{"formula": "amorphous GaZnO_x (Ga/Zn = 1/5)", "case": "Zn atom (bonded to 4 O; 3.88 Å from the defect) at interstitial H (charge -1; as H on metal; nearest metals Zn at 1.6 Å, Zn at 1.7 Å, Zn at 2.7 Å, Zn at 2.9 Å and Zn at 3.0 Å)", "xc": "HSE06 on r2SCAN geometries", "remark": "such values missed their lab check; a learned potential made the glass; usually not the lowest form at this charge; includes a lasting rearrangement of the glass", "C_Q(⁶⁷Zn) [MHz]": 29.3}
{"formula": "amorphous Ga-Zn oxide (Ga:Zn = 1:2)", "case": "Zn atom (bonded to 4 O; 3.84 Å from the defect) at interstitial H (charge -1; as H on metal; nearest metals Zn at 1.7 Å, Zn at 1.7 Å, Zn at 2.6 Å, Ga at 2.7 Å and Zn at 2.7 Å)", "xc": "LAK on r2SCAN geometries", "remark": "such values missed their lab check; a learned potential made the glass; usually not the lowest form at this charge", "C_Q(⁶⁷Zn) [MHz]": 29.8}
{"formula": "amorphous InZnO_x (In/Zn = 1/5)", "case": "Zn atom (bonded to 4 O; 2.90 Å from the defect) at interstitial H (charge +1; as a hydroxyl; nearest metals Zn at 2.2 Å, Zn at 2.4 Å, Zn at 2.6 Å, Zn at 2.7 Å and In at 2.8 Å)", "xc": "HSE06 on r2SCAN geometries", "remark": "such values missed their lab check; a learned potential made the glass", "C_Q(⁶⁷Zn) [MHz]": -21.6}
{"formula": "amorphous InZnO_x (In/Zn = 1/2)", "case": "Zn atom (bonded to 4 O; 2.50 Å from the defect) at interstitial H (charge -1; as a hydroxyl; nearest metals Zn at 2.5 Å, Zn at 2.6 Å, Zn at 2.7 Å, Zn at 2.8 Å and Zn at 2.9 Å)", "xc": "DFT (r2SCAN)", "remark": "such values missed their lab check; a learned potential made the glass; it may ionize in a larger cell; metals trap two of the electrons, and in HSE06 such forms are almost never as stable as charge +1; includes a lasting rearrangement of the glass", "C_Q(⁶⁷Zn) [MHz]": 25.4, "quadrupole asymmetry parameter η": 0.84}